Calculations on the reaction N-H* + MoO2Cl2 → N-MoO2Cl* + HCl on aminated m-HfO2(001) with 3.8 bridging NH2/nm² and 3.8 bridging OH/nm² (supercell area 1.06 nm², p_gas = 10 Pa) with transition-state theory on ωB97M-V//r2SCAN+rVV10 (remark: r2SCAN+rVV10 missed its lab check on sticking probabilities; a higher saddle may lie on the way; the slab has a lower form) yield an Arrhenius activation energy of the reaction from the adsorbed state at 250 °C of 1.02 eV, a log10 of the rate constant from the adsorbed state in s⁻¹ at 250 °C of 2.7, a log10 of the rate constant of the reverse reaction in s⁻¹ at 250 °C of 9.1 and a log10 of the reactive sticking coefficient at 250 °C of 0.0.
With transition-state theory on optB88-vdW//r2SCAN+rVV10, we obtain for tetrakis(dimethylamido)hafnium adsorbed on a full inhibitor layer of aniline (bound by aniline → C6H6N* + ½ H2; 3.5 per nm²) on W(110), with half a layer of O in threefold hollows (2×1) (1.70 nm² cell, gas at 10 Pa) (remark: not checked against measurements; with estimated vibrations) a base-10 logarithm of the equilibrium fractional coverage of the intact adsorbate at 250 °C, without reactions of -8.4.
With r2SCAN+rVV10, we obtain for the reaction [C4H9S]* + HfCl4 → Cl* + [C4H9S]HfCl3 at a full inhibitor layer of butanethiol (bound by BuSH → C4H9S* + ½ H2; 5.9 per nm²), less one molecule per cell, on pristine Cu(100) (lateral cell area: 1.01 nm²) (remark: the reference layer relaxed to a lower form) a QTAIM charge of the reacting Cu atom at the transition state of 0.19 e, a QTAIM charge of the reacting S atom at the transition state of -0.58 e, a QTAIM charge of the reacting Hf atom at the transition state of 2.28 e and a QTAIM charge of the reacting Cl atom at the transition state of -0.65 e.
With r2SCAN+rVV10, we obtain for bis(ethylcyclopentadienyl)ruthenium adsorbed on a full inhibitor layer of pentanenitrile (bound by BuCN → C5H8N* + ½ H2; 2.8 per nm²), less one molecule per cell, on pristine (100) surface of TiN (lateral cell area: 1.78 nm²) (remark: its electronic state is in doubt) a nearest-neighbour distance from the molecule's C to surface Ti of 2.87 angstrom, an elevation of the precursor's Ru above the highest non-hydrogen atom of the undisturbed layer of -0.2 angstrom and a total Bader charge of the adsorbed molecule of 0.00 e.